Calculations on VW (space group Pm-3m, cubic) with r2SCAN meta-GGA yield a V 3d contribution to N(E<sub>F</sub>) in states per eV per V atom of 0.84 and a W 5d contribution to N(E<sub>F</sub>) in states per eV per W atom of 0.62.
With r2SCAN meta-GGA, we obtain for MgIrZnSi (space group P-6m2, hexagonal) an Ir 5d contribution to N(E<sub>F</sub>) in states per eV per Ir atom of 0.21, a Zn 3d contribution to N(E<sub>F</sub>) in states per eV per Zn atom of 0.005 and a Si 3p contribution to N(E<sub>F</sub>) in states per eV per Si atom of 0.24.